Simulation summary

ZnC2PH6Cl (P21/c)
functional: the Bethe-Salpeter equation (on r2SCAN's bands)
BSE-calculated electron–hole binding energy of the lowest-lying spin-singlet exciton: 0.758 eV
first bright exciton energy above S1: 254 meV
offset above S1 of the lowest singlet exciton that is not optically dark: 64 meV
total oscillator strength density of the lowest-lying bright exciton: 0.15 per nm³
oscillator strength of the first bright exciton along its strongest polarization direction: 0.4 per nm³
exciton singlet–triplet splitting: 389.7 meV

NaNbN2 (I-42d)
functional: the Bethe-Salpeter equation (on r2SCAN's bands)
BSE-calculated electron–hole binding energy of the lowest-lying spin-singlet exciton: 0.321 eV
first bright exciton energy above S1: 0.000 meV
offset above S1 of the lowest singlet exciton that is not optically dark: 0.000 meV
total oscillator strength density of the lowest-lying bright exciton: 5.90 per nm³
oscillator strength of the first bright exciton along its strongest polarization direction: 8.9 per nm³
exciton singlet–triplet splitting: 95.9 meV

lithium hydroxide (LiOH) (P4/nmm, tetragonal)
functional: the Bethe-Salpeter equation (on r2SCAN's bands)
BSE-calculated electron–hole binding energy of the lowest-lying spin-singlet exciton: 1.521 eV
first bright exciton energy above S1: 0.000 meV
offset above S1 of the lowest singlet exciton that is not optically dark: 0.000 meV
total oscillator strength density of the lowest-lying bright exciton: 4.82 per nm³
oscillator strength of the first bright exciton along its strongest polarization direction: 7.2 per nm³
exciton singlet–triplet splitting: 272.7 meV

rocksalt rubidium bromide (Fm-3m, cubic), gap: G0W0
functional: the Bethe-Salpeter equation (on r2SCAN's bands)
BSE-calculated electron–hole binding energy of the lowest-lying spin-singlet exciton: 0.951 eV
first bright exciton energy above S1: 0.000 meV
total oscillator strength density of the lowest-lying bright exciton: 7.37 per nm³
exciton singlet–triplet splitting: 158.7 meV

K4TaSe4F (P-43m), gap: HSE06
functional: the Bethe-Salpeter equation (on r2SCAN's bands)
BSE-calculated electron–hole binding energy of the lowest-lying spin-singlet exciton: 1.745 eV
first bright exciton energy above S1: 252 meV
offset above S1 of the lowest singlet exciton that is not optically dark: 252 meV
total oscillator strength density of the lowest-lying bright exciton: 0.61 per nm³
oscillator strength of the first bright exciton along its strongest polarization direction: 0.6 per nm³
exciton singlet–triplet splitting: 285.0 meV

tungsten(VI) oxytetrachloride (WOCl4) (I4, tetragonal)
functional: the Bethe-Salpeter equation (on r2SCAN's bands)
BSE-calculated electron–hole binding energy of the lowest-lying spin-singlet exciton: 1.164 eV
exciton singlet–triplet splitting: 838.0 meV

Sr2NbN3 (C2/c, monoclinic)
functional: the Bethe-Salpeter equation (on r2SCAN's bands)
BSE-calculated electron–hole binding energy of the lowest-lying spin-singlet exciton: 0.461 eV
first bright exciton energy above S1: 36 meV
offset above S1 of the lowest singlet exciton that is not optically dark: 36 meV
total oscillator strength density of the lowest-lying bright exciton: 0.54 per nm³
oscillator strength of the first bright exciton along its strongest polarization direction: 1.6 per nm³
exciton singlet–triplet splitting: 56.5 meV

aluminum antimonate (AlSbO4) (P-42_1m, tetragonal)
functional: the Bethe-Salpeter equation (on r2SCAN's bands)
BSE-calculated electron–hole binding energy of the lowest-lying spin-singlet exciton: 0.325 eV

ZnC2PH6F (P21/c)
functional: the Bethe-Salpeter equation (on r2SCAN's bands)
BSE-calculated electron–hole binding energy of the lowest-lying spin-singlet exciton: 1.158 eV
first bright exciton energy above S1: 0.000 meV
offset above S1 of the lowest singlet exciton that is not optically dark: 0.000 meV
total oscillator strength density of the lowest-lying bright exciton: 2.35 per nm³
oscillator strength of the first bright exciton along its strongest polarization direction: 7.0 per nm³
exciton singlet–triplet splitting: 224.5 meV

GaSnO(BO3) (Pnma, orthorhombic), gap: G0W0
functional: the Bethe-Salpeter equation (on r2SCAN's bands)
BSE-calculated electron–hole binding energy of the lowest-lying spin-singlet exciton: 0.586 eV
first bright exciton energy above S1: 198 meV
offset above S1 of the lowest singlet exciton that is not optically dark: 198 meV
total oscillator strength density of the lowest-lying bright exciton: 5.11 per nm³
oscillator strength of the first bright exciton along its strongest polarization direction: 15.3 per nm³
exciton singlet–triplet splitting: 543.7 meV

Sb2OF4 (Imm2, orthorhombic)
functional: the Bethe-Salpeter equation (on r2SCAN's bands)
BSE-calculated electron–hole binding energy of the lowest-lying spin-singlet exciton: 1.586 eV
first bright exciton energy above S1: 0.000 meV
total oscillator strength density of the lowest-lying bright exciton: 0.17 per nm³
oscillator strength of the first bright exciton along its strongest polarization direction: 0.5 per nm³
exciton singlet–triplet splitting: 1276.9 meV

pyrophyllite (AlSi2O5(OH)) (P-1, triclinic), gap: G0W0
functional: the Bethe-Salpeter equation (on r2SCAN's bands)
BSE-calculated electron–hole binding energy of the lowest-lying spin-singlet exciton: 1.055 eV
first bright exciton energy above S1: 0.000 meV
offset above S1 of the lowest singlet exciton that is not optically dark: 0.000 meV
total oscillator strength density of the lowest-lying bright exciton: 0.52 per nm³
oscillator strength of the first bright exciton along its strongest polarization direction: 1.6 per nm³
exciton singlet–triplet splitting: 272.7 meV

SiO2 (I-42d)
functional: the Bethe-Salpeter equation (on r2SCAN's bands)
BSE-calculated electron–hole binding energy of the lowest-lying spin-singlet exciton: 1.383 eV
first bright exciton energy above S1: 1085 meV
measured: SiO2 (α-quartz, P3121): exciton binding energy = 0.6 eV (single crystal, approximate, absorption edge minus first exciton peak)

layered perovskite Ca3Ti2O7, gap: G0W0
functional: the Bethe-Salpeter equation (on r2SCAN's bands)
BSE-calculated electron–hole binding energy of the lowest-lying spin-singlet exciton: 0.519 eV
first bright exciton energy above S1: 102 meV
offset above S1 of the lowest singlet exciton that is not optically dark: 34 meV
total oscillator strength density of the lowest-lying bright exciton: 0.20 per nm³
oscillator strength of the first bright exciton along its strongest polarization direction: 0.6 per nm³
exciton singlet–triplet splitting: 16.3 meV

K2In2Al3F13 (C2/m, monoclinic)
functional: the Bethe-Salpeter equation (on r2SCAN's bands)
BSE-calculated electron–hole binding energy of the lowest-lying spin-singlet exciton: 1.083 eV
first bright exciton energy above S1: 0.000 meV
offset above S1 of the lowest singlet exciton that is not optically dark: 0.000 meV
total oscillator strength density of the lowest-lying bright exciton: 3.48 per nm³
oscillator strength of the first bright exciton along its strongest polarization direction: 10.4 per nm³
exciton singlet–triplet splitting: 596.9 meV

Sn2OF2 (C2/m)
functional: the Bethe-Salpeter equation (on r2SCAN's bands)
BSE-calculated electron–hole binding energy of the lowest-lying spin-singlet exciton: 0.352 eV
first bright exciton energy above S1: 0.000 meV
offset above S1 of the lowest singlet exciton that is not optically dark: 0.000 meV
total oscillator strength density of the lowest-lying bright exciton: 2.24 per nm³
oscillator strength of the first bright exciton along its strongest polarization direction: 6.7 per nm³
exciton singlet–triplet splitting: 426.4 meV